Simulation summary

According to the RPA on formation and cohesion (on r2SCAN's orbitals), Sc3N (P-3m1, no. 164) has a formation energy by the RPA of -0.98 eV per atom and a cohesive energy by the RPA of 5.12 eV per atom.